Formula	System	Method	Remark	¹⁷O quadrupole coupling C_Q (eQV_zz/h) [MHz]
InGaZnO4 in a low-density amorphous state at 5.24 g/cm³	O atom (bonded to 1 In and 2 Ga at 1.83 to 2.12 Å), quenched structure 5, no defects	HSE06 on r²SCAN geometries	such values missed their lab check; a learned potential made the glass	5.47